Pb2Sn2TeS3 [P4/mmm]; MS1 (remark: doubtful: the cell and its end members may not have kept one structure); PbSnS2–PbSnTe2 mixing energy (P4/mmm endmembers as reference) 74.48 meV per atom